Within DFT (r2SCAN), interstitial H in LaCuAl3 (P21/m) is found to have an E_bind (single H interstitial) of 0.94 eV, an excess volume of the cell with one added H atom over the pristine cell of -1.3 Å3 and a total magnetic moment of the cell with one extra H atom relative to the pristine cell of 0.00 Bohr magnetons.
Within DFT (r2SCAN), H in an interstitial position in monoclinic Ni1 Pd1 Si2 (P21/m, no. 11) (remark: in a cell of 16 atoms) is found to have an E_bind (single H interstitial) of -0.97 eV and an excess volume of the cell with one added H atom over the pristine cell of 4.4 Å3.
H in an interstitial position in tetragonal B4 Ti1 W2 (P42/mmc, no. 131) was studied in DFT (r2SCAN) (remark: in a cell of 56 atoms), where its E_bind (single H interstitial) equals -1.75 eV and its excess volume of the cell with one added H atom over the pristine cell equals 2.6 Å3.
Within DFT (r2SCAN), H in an interstitial position in monoclinic Al5 Lu5 Mg1 O18 Si1 (P21, no. 4) is found to have an E_bind (single H interstitial) of -3.61 eV and an excess volume of the cell with one added H atom over the pristine cell of 3.1 Å3.